Simulation summary

| compound | symmetry | system | method | remark | result | observed |
|---|---|---|---|---|---|---|
| Rb2MnBr4 | No. 139 | S_Br center (next to 1 Mn), 1 out of 16 | HSEsol | - | calculated widest band gap in the vicinity of the Fermi level 2.337 eV; calculated ε(lowest unoccupied) − ε(highest occupied) 1.294 eV; total spin magnetic moment of the cell 1 Bohr magnetons; max. atomic spin moment m_s 4.513 Bohr magnetons | - |
| Ba2HgPSb | No. 2 | O_i[0] center, 30-site supercell | HSE06 | - | calculated widest band gap in the vicinity of the Fermi level 0.801 eV; calculated ε(lowest unoccupied) − ε(highest occupied) 0.801 eV | - |
| Mg2Cd4S3Se3 | No. 10 | Va_Mg[0] center, 24-site supercell | mBEEF | - | calculated widest band gap in the vicinity of the Fermi level 0.419 eV; calculated ε(lowest unoccupied) − ε(highest occupied) 0.000 eV | - |
| RaBiO2I | No. 15 | F_O center, 1 out of 12 | CAM-B3LYP | doubtful | calculated widest band gap in the vicinity of the Fermi level 4.253 eV | - |
| beta-Al2TiO5 | No. 63 | - | DD-RSH-CAM | - | calculated widest band gap in the vicinity of the Fermi level 6.517 eV; calculated ε(lowest unoccupied) − ε(highest occupied) 6.517 eV | - |
| Mg2MnCl6 | - | isolated sheet | LDA | - | calculated widest band gap in the vicinity of the Fermi level 1.506 eV; calculated ε(lowest unoccupied) − ε(highest occupied) 1.506 eV | - |
| Sr2ZrTiO6 | No. 12 | Ti_Zr[0] center, 40-site supercell | OFR2 | - | calculated widest band gap in the vicinity of the Fermi level 2.368 eV; calculated ε(lowest unoccupied) − ε(highest occupied) 2.368 eV | - |
| orthorhombic BeSiN2 | No. 33 | Se_N center (site 2 of 2), 1 out of 32 | r2SCAN0 | - | calculated widest band gap in the vicinity of the Fermi level 3.435 eV; calculated ε(lowest unoccupied) − ε(highest occupied) 3.372 eV; total spin magnetic moment of the cell 1 Bohr magnetons; max. atomic spin moment m_s 0.158 Bohr magnetons | - |
| Cs2Sb | Pnma | neutral Sb vacancy (11-fold site), 48-atom cell | HSE06 | - | calculated widest band gap in the vicinity of the Fermi level 0.443 eV; total spin magnetic moment of the cell 1 Bohr magnetons | - |
| InGaAl4As6 | No. 156 | Sb_As center (site 1 of 6), 1 out of 24 | HSE06 | - | calculated widest band gap in the vicinity of the Fermi level 1.348 eV; calculated ε(lowest unoccupied) − ε(highest occupied) 1.348 eV | - |
| kawazulite (Bi2Te2Se) | - | - | HSE06+D3(BJ) | - | calculated widest band gap in the vicinity of the Fermi level 0.496 eV; calculated ε(lowest unoccupied) − ε(highest occupied) 0.496 eV | band gap 0.3 eV |
| RbLiTe | No. 129 | Va_Te[0] center, 48-site supercell | HSE06 | - | calculated widest band gap in the vicinity of the Fermi level 2.030 eV | - |
| YSc4InN6 | No. 6 | - | B3LYP | - | calculated widest band gap in the vicinity of the Fermi level 2.029 eV; calculated ε(lowest unoccupied) − ε(highest occupied) 2.029 eV | - |
| Sc6AlN7 | No. 148 | - | HLE16 | - | calculated widest band gap in the vicinity of the Fermi level 0.600 eV; calculated ε(lowest unoccupied) − ε(highest occupied) 0.600 eV | - |
| NbVO5 | No. 31 | Hf_Nb center, 25% Hf substitution | MS-B86bl | doubtful | calculated widest band gap in the vicinity of the Fermi level 1.032 eV | - |
| HgZn5S3Se3 | No. 25 | Hg_S[0] center (site 3 of 3), 24-site supercell | HSE06 | - | calculated widest band gap in the vicinity of the Fermi level 0.233 eV; calculated ε(lowest unoccupied) − ε(highest occupied) 0.233 eV | - |
| CrVO4-type PVO4 | Cmcm | neutral V vacancy, 36-atom cell | HSEsol | not the ground state; doubtful | calculated widest band gap in the vicinity of the Fermi level 1.972 eV | - |
| HfMnO4 | P2/c | neutral O vacancy (next to 1 Hf and 2 Mn), 24-atom cell | r2SCAN | not the ground state | calculated widest band gap in the vicinity of the Fermi level 0.708 eV; calculated ε(lowest unoccupied) − ε(highest occupied) 0.708 eV | - |
| delafossite CuAlO2 | No. 166 | Co_Al center, 1 out of 16 | HSE06 | - | calculated widest band gap in the vicinity of the Fermi level 3.026 eV; calculated ε(lowest unoccupied) − ε(highest occupied) 3.026 eV | - |
| Sc2O2ClBr | - | Se_Br center in a sheet, 1 out of 4 | HSEsol | - | calculated widest band gap in the vicinity of the Fermi level 2.267 eV; calculated ε(lowest unoccupied) − ε(highest occupied) 1.387 eV; total spin magnetic moment of the cell 1 Bohr magnetons; max. atomic spin moment m_s 0.657 Bohr magnetons | - |
| BaFe2F8 | C2 | Cl substituting for F (site 2 of 4), 1 in 24 | HSE06 | - | calculated widest band gap in the vicinity of the Fermi level 3.917 eV; calculated ε(lowest unoccupied) − ε(highest occupied) 3.917 eV; total spin magnetic moment of the cell 0.000 Bohr magnetons; max. atomic spin moment m_s 4.238 Bohr magnetons | - |
| BaMgLa2O5 | Immm | - | DD-r2SCANH | - | calculated widest band gap in the vicinity of the Fermi level 4.959 eV; calculated ε(lowest unoccupied) − ε(highest occupied) 4.959 eV | - |
| TaRuAu | No. 107 | Ni_Au center, 1 out of 9 | HSE06 | - | calculated widest band gap in the vicinity of the Fermi level 0.245 eV; calculated ε(lowest unoccupied) − ε(highest occupied) 0.000 eV | - |
| Pb8SSe6Te | Cmmm | Sb substituting for Se (site 2 of 2), 1 in 12 | r2SCAN | - | calculated widest band gap in the vicinity of the Fermi level 0.314 eV; calculated ε(lowest unoccupied) − ε(highest occupied) 0.000 eV | - |